- tetragonal In2ScTi5Ag4 (I4/mmm): DFT (PBEsol) (remark: doubtful: the cell and its end members may not have kept one structure) ΔH_mix relative to InSc3Ag2 (P4/mmm) and InTi3Ag2 (P4/mmm) 21.33 meV atom⁻¹